Simulation summary

The recoil ejection of SiCl from the surface of Cl/Si0.5Ge0.5(100)-(2×1) at a coverage of 1 Cl per dimer atom (kick 25° from the outward normal at a random open azimuth to the group SiCl as a whole, which has 3 Si-Ge bonds to the surface and whose Si lies 2.03 Å below the highest atom, 1.22 nm² cell at 0 K) was studied in r2SCAN meta-GGA (remark: on a coarse k-mesh that may miss the band edges), where its calculated slab Eg before the momentum kick equals 1.51 eV.

Within RPBE ΔSCF on r2SCAN+rVV10 geometries, a surface Ti atom (bonded to 8 Si, and to Cl of the adsorbate; 0.1 Å above the adsorbate-free surface's top heavy atom; one of 2 alike) beside reacted SnCl4 (split into Cl2Sn (on Si and Ti) and 2 × Cl (on Ti)) on clean (001) face of TiSi2 in the C54 structure (surface concentration Γ = 0.64 nm⁻²) (remark: its lab check passed, but had no case like this; the thin slab distorts; the surface is metastable, as it has a lower form; other products may be lower) is found to have a Ti 2p3/2 core-level shift with respect to the substrate line of 0.84 eV.

Within r2SCAN+rVV10 + transition-state theory with a kT/h prefactor, a near-interface oxygen vacancy in the HfO2/Ga-terminated GaAs(001) stack (0.1 Å into the GaAs from interface 1, the upper cation-terminated (001) face of GaAs against HfO2, total charge 0, reaction: the O vacancy + H2 → 2 H on its cations) (remark: one path at one site in one model; the products have a lower arrangement; not checked against measurements) is found to have a base-10 logarithm of the reverse rate constant (s⁻¹) including zero-point energy at 125 °C of -0.4 and a base-10 logarithm of the reverse rate constant (s⁻¹) including zero-point energy at 400 °C of 5.3.

An O atom (bonded to 1 In, 1 Ga and 1 Zn; 2.57 Å from the defect) at an O vacancy holding two H (charge 0; as two H on metals; the missing O was bonded to 3 In and 1 Ga; nearest metals Ga at 1.9 Å, In at 2.3 Å, In at 2.4 Å, In at 2.8 Å and Zn at 3.3 Å) in amorphous InGaZnO4 with a low mass density of 5.53 g cm⁻³ was studied in HSE06 on r2SCAN geometries (remark: such values missed their lab check; a learned potential made the glass; includes a lasting rearrangement of the glass), where its C_Q(¹⁷O) equals 5.08 MHz.